Calculated properties

With rev-vdW-DF2, we obtain for CH3O adsorbate on Ru(10-15) predosed with 1.2 dmpd per square nanometre (1.69 nm² cell, dmpd: 2,4-dimethylpentadienyl) a shortest bond from adsorbate O to surface Ru of 2.05 Å, a longest C-H bond length within the adsorbate of 1.11 Å and a C-O bond length within the adsorbate of 1.43 Å.